First-principles data

* CdZnO2, slab model of the (11-20) surface, with a thickness of about 8 Å, orientation given in the ordered crystal's own axes: PBE calculated minimum direct band gap 0.787 eV
* Mo4S5Te3 (space group P3m1), neutral Mo vacancy (site 1 of 4), 36-atom cell: r2SCAN+D3(BJ) (remark: doubtful) total spin moment per cell 0.277 μB, maximum site-projected spin moment 0.058 μB
* CoNiAsI (space group P3m1): rev-vdW-DF2 cell volume per atom 20.3 Å3/atom
* CdHg2STe2 (space group #156), (11-20) facet, 9.1 Å slab: PBE electron affinity χ 4.33 eV
* MgTa2O6 (space group #31), (110) facet, 8.9 Å slab: PBEsol mean nearest-neighbor separation 1.873 Å, film thickness (nucleus to nucleus) 9.450 Å, smallest interatomic separation 1.726 Å
* Bi2TaNb3Ge4Sb2 (space group #107): r2SCAN (remark: doubtful: it includes the strain energy of another functional's geometry) alloy formation enthalpy from the P4mm parent compounds BiNb2Ge2Sb and BiTa2Ge2Sb -2.754 meV/atom
* Sc2InGaN4 (space group R-3m): HSEsol calculated max. energy gap near E_F 2.880 eV, calculated HOMO-LUMO energy gap ΔE_HL 2.880 eV
* Ga2SeS (space group #156), two-dimensional (2D) nanosheet, 1 monolayer: HSE06@PBE calculated VBM–CBM gap 3.11 eV
* Ta2W (space group #123), (110) facet, 4.6 Å slab: MACE-MPA-0 (machine-learned potential) surface energy σ 2.61 J m-2
* nitratine (NaNO3) (space group R-3c), Li substituting for Na, 1 in 8: r2SCAN a 5.014 Å, unit-cell edge length c 16.12 Å, average nearest-neighbor distance at the 6-coordinate dopant site 2.190 Å, relative change in volume per atom -2.758 %
* CrSiTe3 (space group #148), two-dimensional (2D) nanosheet, 2-layer slab: PBE+D3(BJ) cleavage energy E_cl 0.45 J m-2
* SrPbHfTiO6 (space group I-4): LDA (remark: doubtful) directionally averaged hole effective mass (harmonic mean) 1.135 m₀
* SnPt2S2Te2Se2, two-dimensional (2D) nanosheet: r2SCAN ΔH_f -0.41 eV atom⁻¹
* CuSi2P3 (space group P3m1), (11-20) surface, 7.5 Å film: PBE+D4 calculated VBM–CBM gap 0.00 eV
* SnSiGe2 (space group #8): PET-OMAD-S (machine-learned potential) ΔH_f 0.05 eV atom⁻¹
* TiO2, (110) film, about 10 Å thick, with Se for the outermost O: PBE calculated VBM–CBM gap 0.00 eV
* BaSrTiHfO6 (space group I-4): PBEsol (remark: doubtful) average electron effective mass 0.67 m₀
* Zr2AlN MAX phase, (10-10) facet, 14.1 Å slab: PBE vacuum work function 3.78 eV
* HfO2 (space group #137): PW91 (remark: doubtful: it includes the strain energy of another functional's geometry) ΔH_f -3.56 eV atom⁻¹; vs measured: HfO2 (phase not stated): formation enthalpy -1113 kJ/mol (298 K)
* Ca2SeS (space group P4/mmm): r2SCAN cell volume per atom 24.7 Å3/atom
* Ga2Te5 (space group I4/m), (100) surface, 11.8 Å film: HSE06@PBE ionization potential 5.89 eV
* antifluorite K2PtCl6 (space group #225), neutral vacancy on the Cl sublattice, simulation box of 36 atoms: PBE total spin moment per cell 1 μB, maximum site-projected spin moment 0.525 μB
* Mg3ZnCd4S8 (space group #6): r2SCAN (remark: doubtful: it includes the strain energy of another functional's geometry) alloy formation enthalpy from the Pm parent compounds Mg3Zn5S8 and Mg3Cd5S8 8.028 meV/atom
* L12 Ni3Fe (space group Pm-3m), (111) surface, 4.0 Å film: LDA surface energy σ 2.56 J m-2
* Al4Sb3P (space group #215): PET-OMat-S+D3(BJ) (machine-learned potential) highest Gamma-point phonon wavenumber of the calculated cell 370.6 cm⁻¹
* CoPd3 (space group #221), (111) facet, 8.9 Å slab: AM05 (remark: doubtful) density of electronic states g(E) within roughly 0.2 eV on either side of the Fermi level 1.707 states/eV per atom
* LiRuZn2 (space group #225), neutral vacancy on the Zn sublattice, pure-element reservoirs, 32-atom supercell: PBE energy of formation 2.10 eV
* KNaSb2O6 (space group R3): PBEsol average high-frequency dielectric constant 3.243, direction-averaged n(0) 1.801, optical birefringence (extraordinary minus ordinary) -0.210
* BaPbNb2O6 (space group P4/mmm): PBEsol a 4.054 Å, unit-cell edge length c 8.121 Å
* RuBr3 (space group #193), neutral H in an interstitial position, simulation box of 24 atoms: PBE (remark: doubtful) density of electronic states g(E) within roughly 0.4 eV on either side of the Fermi level 0.482 states/eV per atom
* GaAl2P3 (space group #44), (010) facet, 11.6 Å slab: PW91 electron affinity χ 4.30 eV
* InGaSb2 (space group #8), (010) facet, 14.1 Å slab: r2SCAN (remark: doubtful: it includes the strain energy of another functional's geometry) surface energy σ 0.36 J m-2